{"formula": "C4 Fe1 O4", "sg": "Ibam, orthorhombic", "xc": "r2SCAN+rVV10", "orientationally averaged effective hole mass (harmonic average) [m_e]": 2.742}
{"formula": "Cr1 Ta11", "sg": "Cmmm, orthorhombic", "case": "at 16 GPa", "xc": "DFT-PBEsol", "average volume per atom [Å³/atom]": 16.1}